Computed values

Mn$_2$O(PO$_4$) (C2/c) by r2SCAN+U → θ$_{CW}$ -125 K
MgHF3 (P21/m) by r2SCAN+rVV10 → formation enthalpy -2.94 eV/atom
MnTiN$_2$ (I4$_1$/amd) by DFT-r2SCAN → absolute value of the nuclear quadrupole coupling constant of titanium 8.68 MHz, max. NQR freq. (Ti) 1.86 MHz, V$_{zz}$(N) 2.36 ×10²¹ V/m², asymmetry parameter of the electric field gradient at N 0.88, absolute value of the nuclear quadrupole coupling constant of nitrogen 1.16 MHz, max. NQR freq. (N) 1.13 MHz
SrSn$_4$Se$_8$ (R$\bar{3}$m) by r2SCAN+rVV10 → elastic tensor component C$_{11}$ 67.4 GPa, elastic tensor component C$_{12}$ 29.0 GPa, elastic tensor component C$_{13}$ 10.4 GPa, elastic tensor component C$_{33}$ 32.7 GPa, elastic tensor component C$_{44}$ 13.6 GPa, elastic tensor component C$_{14}$ -4.9 GPa